We ran DFT (PBE) on Nb (space group Fm-3m) (remark: doubtful: the cell is unstable against strain in DFT) and found that its single-crystal elastic constant C11 is -17.93 GPa, its single-crystal elastic constant C12 is 255.8 GPa and its single-crystal elastic constant C44 is -51.51 GPa.
We ran MACE-MPA-0 (machine-learned potential) on NaScTe2 (space group I4/mcm) (remark: doubtful: the cell is unstable against strain in DFT) and found that its single-crystal elastic constant C11 is -4.69 GPa, its single-crystal elastic constant C12 is 45.10 GPa, its single-crystal elastic constant C13 is 6.26 GPa, its single-crystal elastic constant C33 is 76.58 GPa and its single-crystal elastic constant C44 is -8.46 GPa.